Simulation summary

[r2SCAN] amorphous In-Ga-Zn oxide (In:Ga:Zn = 1:3:2), O atom (bonded to 3 Ga; 3.60 Å from the defect) at an O vacancy holding one H (charge -1; as H on metal; the missing O was bonded to 2 Ga and 1 Zn; nearest metals Ga at 1.5 Å, Ga at 1.7 Å, Zn at 2.3 Å, Ga at 3.2 Å and Ga at 3.3 Å) (remark: not checked against measurements; a learned potential made the glass; metals trap two of the electrons, and in HSE06 such forms are almost never as stable as charge +1; without the cell's charged background, about 0.2 eV higher per unit of positive charge; with the core hole its sign may differ): initial-state O 1s binding-energy shift (relative to its element's mean in the defect-free film) = 0.40 eV, initial-state O 1s binding-energy shift (relative to the same atom without the defect) = -0.06 eV
[r2SCAN+rVV10] α-cristobalite SiO2(101) with 4.9 single silanols per nm², band of the Si-O stretch of OH bonded to Si (the higher in wavenumber of 2 such; one mode per cell) at the reacting site after the step O-Ru(EtCp)* + N2H4 → O-Ru(NHNH2)* + EtCpH (earlier: Ru(EtCp)(dmpd) binds at O-H and loses dmpd as Hdmpd; dmpd = 2,4-dimethylpentadienyl), 1.6 nm² cell (remark: the product may have lower forms): mean length of the stretching bonds = 1.605 Å, Cartesian force constant between the bond's two atoms (along the bond) = 28.7 eV/Å²
[PBEsol ΔSCF on r2SCAN+rVV10 geometries] clean MgO(100) surface, C atom (in C5HF6O2; bonded to 3 F and C; one of 2 alike) of reacted hexafluoroacetylacetone (enol) (split into C5HF6O2 (on Mg) and H (on O)), adsorbed at a surface density of 0.71 × 10¹⁴ per cm² (remark: its lab check passed, but had no case like this; other products may be lower; less sure, as electrons probably drifted into a level that the hole pulls down): core-level C 1s binding energy (from the vacuum level of the adsorbate-free surface, calibrated to one measured line) = 296.93 eV
[DD-PBE0 on HSE06 geometries] beta-Si3N4 (P63/m), C on Si's site next to Ge on Si's site, charge +1, spin 1/2, about C1 symmetry, nucleus: Ge with 4 N at 1.80 to 1.90 Å, part of the defect, 3.34 Å from the atom with the most spin (remark: the isotropic part lacks core polarization): isotropic ⁷³Ge hyperfine coupling a = 1.44 MHz, axial ⁷³Ge hyperfine coupling b (A∥ = a + 2b) = -0.10 MHz
[r2SCAN+rVV10//rev-vdW-DF2] the reaction SiH3CH3* → SiH2CH3* + H* on Si-terminated TaSi2(10-12) precovered with 9.2 Cl per nm², 1.53 nm² cell (remark: the same calculation in rev-vdW-DF2 missed its lab check on clean surfaces' barriers; the layer has a lower arrangement that the search missed; the surface itself rearranges; the layer rearranges into a higher form than its reference, and a lower one may exist; may include a further rebuilding of the surface; the layer is metastable): energy of the transition state relative to the gas-phase reactant = 0.75 eV, energy of the transition state less that on the clean surface, both relative to the gas = 1.59 eV
[LC-ωPBE-D3(BJ)/SMD//B3LYP-D4] aqueous cleavage of the Si-C bond of Si(OH)-CH2 at a corner of the cage Si4(CH2)6, whose other corners bear H (a cluster model of SiC) by water, 3 additional explicit waters, pure water, dissociative mechanism (remark: this method missed its lab check): Gibbs energy of the reactant complex relative to the separated reactants (25 °C) = 17.0 kJ/mol, Gibbs energy of the first transition state relative to the separated reactants (Si-C breaks and 3 H transfers, 25 °C) = 205.9 kJ/mol, Gibbs energy of the intermediate relative to the separated reactants (with the bond broken and nothing in its place, 25 °C) = 113.8 kJ/mol, Gibbs energy of the product complex relative to the separated reactants (25 °C) = -49.3 kJ/mol
[DD-PBE0 on HSE06 geometries] tetragonal rutile SnO₂, Ag-for-Sn substitution (Ag_Sn), charge -1, spin 1, about D2h symmetry, nucleus: O with 2 Sn at 2.02 Å and 1 Ag at 2.12 Å, 2.12 Å from the atom with the most spin, mean of 2 alike: isotropic ¹⁷O hyperfine coupling a = -47.8 MHz, axial ¹⁷O hyperfine coupling b (A∥ = a + 2b) = -12.4 MHz, quadrupole coupling eQVzz/h of ¹⁷O = 7.48 MHz, net spin on the atom (in its Voronoi cell) = 0.147 electrons
[r2SCAN+rVV10] Hf₀.₅Zr₀.₅O₂:Sr (Pca2₁, 6.25% cation-site substitution, 3.12% of O sites vacant for charge balance), epitaxial constraint: polar phase (001), biaxial strain 0%, orientation of lowest energy for this phase, 1 SQS, Hf₁₅Zr₁₅Sr₂O₆₂: volume per cation site = 34.02 Å³, mean in-plane stress (positive if tensile) = 0.1 GPa
[r2SCAN+rVV10] unsupported (001) nanosheet comprising 6 cationic layers of m-ZrO₂ (P21/c), 2×1 surface cell, unpassivated surfaces, 2 Sm_Zr and 1 V_O per 54 Å² supercell, dopants in the central layers of the slab (remark: not checked against measurements; the doped film is only metastable): mean change on doping in the bond vectors of cation layer 1 (counted from the surface, mean of both faces) = 0.19 Å, mean change on doping in the bond vectors of cation layer 2 (counted from the surface, mean of both faces) = 0.32 Å, mean change on doping in the bond vectors of cation layer 3 (counted from the surface, mean of both faces) = 0.38 Å
[rev-vdW-DF2] reaction Co(Me-amd)2* → Co(CH3NC(CH2)NCH3)(Me-amd)* + H* on Si-terminated CoSi2(111) precovered with 6.1 I per nm², 1.49 nm² cell, Me-amd: N,N'-dimethylacetamidinate (remark: this method missed its lab check on clean surfaces' barriers; an adsorbed state may be short-lived; the surface itself rearranges; the search may have missed a lower arrangement of the layer): activation barrier from the adsorbed reactant = 2.04 eV
[LC-ωPBE-D3(BJ)/SMD//B3LYP-D4] aqueous-phase Ge–N bond scission by F⁻ in the model cluster GeF₃-NH₂ for the oxidised surface of germanium nitride, explicit solvation by 3 further H2O, 1 mol dm⁻³ etchant, by an associative mechanism (remark: this method missed its lab check): Gibbs energy barrier at 25 °C (largest rise from the reactants or any minimum reached first) = 75.4 kJ/mol, log10 of the Eyring rate per bond in s⁻¹ (25 °C, 1 mol/L of etchant) = -0.4
[RPBE] hexagonal Al₃Zr₄ (No. 191), C at a vacancy of Al near Al on Zr's site, on one Zr 2d site (remark: not checked against measurements): formation energy relative to that of C's most stable site (extreme Zr-rich limit, where a native defect costs no energy) = 3.15 eV, formation energy relative to that of C's most stable site (extreme Al-rich limit, where a native defect costs no energy) = 1.96 eV, formation energy relative to that of C's most stable site (chemical potentials midway between their two extremes) = 2.55 eV
[r2SCAN+rVV10] pristine hexagonal La₂O₃(0001), ligand transfer O* + Hhfac → O-H* + hfac*, which hands hfac to a top La atom (originally bonded to 6 O), simulation cell with a 1.20 nm² cross-section parallel to the surface: zero-point correction to the reaction energy (from the separated reactants to the product) = 0.00 eV
[rev-vdW-DF2//r2SCAN+rVV10] SnF4(001), reaction Sn(Me2amd)2* + F* + H(Me2amd)(g) → Sn(Me2amd)3* + HF(g) (Me2amd = N,N'-dimethylacetamidinate) at a top Sn atom (originally bonded to 6 F), 1.65 nm² cell (remark: not checked against measurements; a state may be metastable): reaction energy of the ligand's uptake = 0.25 eV
[LAK on r2SCAN geometries] non-crystalline Ga₂O₃, Ga atom (bonded to 4 O; 2.63 Å from the defect) at interstitial H (charge +1; as a hydroxyl; nearest metals Ga at 2.4 Å, Ga at 2.5 Å, Ga at 2.5 Å, Ga at 2.6 Å and Ga at 3.0 Å) (remark: such values missed their lab check; a learned potential made the glass): quadrupole coupling C_Q of ⁷¹Ga = -12.2 MHz
[harmonic transition-state theory on rev-vdW-DF2] cleavage reaction N₂H₄(a) → 2 NH₂(a) on the NH-covered Ru(10-15) facet (8.9 NH per square nanometre), 1.35 nm² of surface per periodic cell (remark: this method missed its lab check on clean surfaces' barriers; the layer rearranges into a higher form than its reference, and a lower one may exist): log10 of the forward rate constant in s⁻¹ (200 °C) = 7.2, log10 of the forward rate constant in s⁻¹ (300 °C) = 8.2, log10 of the forward rate constant in s⁻¹ (400 °C) = 8.9, log10 of the backward rate constant in s⁻¹ (300 °C, per site at unit coverages) = -11.7
[PBEsol ΔSCF on r2SCAN geometries] wurtzite AlN (P63mc), B on Al's site next to Sc on Al's site, charge 0, atom: N with 1 B at 1.62 Å, 2 Al at 1.91 to 1.92 Å and 1 Sc at 2.08 Å, 1.6 Å from the defect (remark: such values missed their lab check): core-level N 1s binding-energy shift (relative to the perfect crystal) = -0.10 eV
[transition-state theory on HSE06-D3(BJ)//r2SCAN+rVV10] unpassivated surface of amorphous Al₂O₃, etch step CF4(g) → CF3 (on 1 Al and 1 O) + F (on 1 Al) (CF4 breaking its C-F bond), computational cell spanning 1.11 nm² in the surface plane (remark: not checked against measurements; one patch of a glass that a learned potential made): log10 of the rate of crossing the barrier in s⁻¹ (from the gas at 1 Torr, per free site, 25 °C) = -25.1, log10 of the rate of crossing the barrier in s⁻¹ (from the gas at 1 Torr, per free site, 250 °C) = -13.4, log10 of the rate of crossing the barrier in s⁻¹ (from the gas at 1 Torr, per free site, 600 °C) = -7.0, log10 of the rate constant of crossing the barrier in s⁻¹ (from the adsorbed state, 25 °C) = -17.6, log10 of the rate constant of crossing the barrier in s⁻¹ (from the adsorbed state, 250 °C) = -4.8
[LDA] a bilayer of α-In2Se3-type In2S3 (fourfold side up) on α-In2Se3-type In2S3 (fourfold side down) sliding from AbBcA BaCcB to AbBcA CbAaC stacking, at -4% biaxial strain, sites lettered from the bottom, anions in capitals (remark: not checked against measurements; a layer's own planes slip at some shifts, so it may keep its form only by symmetry): energy of a shear domain wall (Frenkel-Kontorova model) = 0.700 eV/nm, energy of a tensile domain wall (Frenkel-Kontorova model) = 1.323 eV/nm, width of a tensile domain wall (Frenkel-Kontorova model) = 7.22 nm
[LAK on r2SCAN geometries] amorphous indium-gallium oxide (1:1 In:Ga), O atom (neighbours Ga at 1.98 Å (which has 5 O), In at 2.03 Å (4 O), In at 2.16 Å (5 O); 2.78 Å from the defect) at an O vacancy (charge +2; the missing O was bonded to 1 In and 2 Ga; nearest metals In at 2.4 Å, Ga at 2.9 Å, In at 3.3 Å, Ga at 3.4 Å and Ga at 3.5 Å) (remark: such values missed their lab check; a learned potential made the glass; includes a lasting rearrangement of the glass): quadrupole coupling C_Q of ¹⁷O = 5.53 MHz, field-gradient asymmetry η = 0.59
[r2SCAN] amorphous In2O3, In atom (bonded to 5 O; to 6 O without the defect; 2.42 Å from the defect) at an O vacancy (charge +2; the missing O was bonded to 3 In; nearest metals In at 2.2 Å, In at 2.4 Å, In at 2.6 Å, In at 3.0 Å and In at 3.4 Å) (remark: such values missed their lab check, which had only other elements; a learned potential made the glass): quadrupole coupling C_Q of ¹¹⁵In = 230 MHz, field-gradient asymmetry η = 0.75
[PBE0-D3(BJ) on r2SCAN+rVV10 geometries] glassy GeSe₂, one Ne atom, lowest-energy interstitial site of one cell, centre 3.36 Å from the nearest pristine host atom, shortest contact with the host Ne···Se 3.37 Å (remark: not checked against measurements; a learned potential made the glass): solution energy (from the free gas, negative if bound) = -0.07 eV
[r2SCAN] non-crystalline In–Ga–Zn oxide with [In]:[Ga]:[Zn] = 1:4:1, O atom (bonded to 3 Ga and 1 Zn; 2.97 Å from the defect) at an O vacancy holding one H (charge -1; as H on metal; the missing O was bonded to 1 In, 2 Ga and 1 Zn; nearest metals Zn at 2.1 Å, In at 2.2 Å, Ga at 2.2 Å, Ga at 2.8 Å and Zn at 3.1 Å) (remark: not checked against measurements; a learned potential made the glass; it may ionize in a larger cell; metals trap two of the electrons, and in HSE06 such forms are almost never as stable as charge +1; without the cell's charged background, about 0.2 eV higher per unit of positive charge; with the core hole its sign may differ): initial-state O 1s binding-energy shift (relative to its element's mean in the defect-free film) = 0.37 eV, initial-state O 1s binding-energy shift (relative to the same atom without the defect) = 0.26 eV
[PW6B95-D3(BJ)//ωB97X-D3(BJ)] abstraction SiH₂I₂(g) + CF₃(g) → SiHI₂(g) + CHF₃(g) (remark: the same calculation in ωB97M-V missed its lab check on activation energies): activation enthalpy at 298 K (from separated reactants, doublet path) = 5.5 kJ/mol